DFT results

SrNi2As2 in I4/mmm / MACE-MPA-0 (machine-learned potential) / formation energy: -0.66 eV/atom